First-principles data

| compound | symmetry | system | theory | remark | result |
|---|---|---|---|---|---|
| tavorite FFeO₄S | C2/c, no. 15 | Br-on-O substitution (Br_{O}) (site 1 of 2), on 1 of 16 sublattice sites | r2SCAN | not the ground state | average distance from the dopant site to its nearest neighbor 2.187 Å; ΔV/V (per-atom volumes) 10.32 % |
| Al₂Ca₆GaIr₆ | Immm, no. 71 | - | MS1 | doubtful: it includes the strain energy of another functional's geometry | formation energy per atom -0.48 eV atom⁻¹ |
| Ag₂Au₄Pd₅ | P1̄, no. 2 | Cu-on-Ag substitution (Cu_{Ag}), on 1 of 6 sublattice sites | r2SCAN | - | N(E) within ~0.4 eV of E_F 0.577 states/eV per atom |
| Sc8Te | P-62m | (10-10) surface, 14.5 Å film | vdW-DF2 | - | N(E) within ~0.2 eV of E_F 1.560 states/eV per atom |
| CaGaPdSr (010) surface | Amm2, no. 38 | 10.9 Å thick layer | HSE06 | - | theoretical band gap 0.00 eV |
| AgBr3 | R-3m | (11-20) surface, 6.3 Å film | SCAN | - | CBM depth below vacuum 5.50 eV |
| CaO₄W | I4₁/amd, no. 141 | F-on-O substitution (F_{O}), on 1 of 24 sublattice sites | PBEsol | - | substitution energy 1.10 eV |
| Al₂InP₂Sb | I4̄m2, no. 119 | - | HSE06 | - | theoretical E_g (direct) 1.634 eV |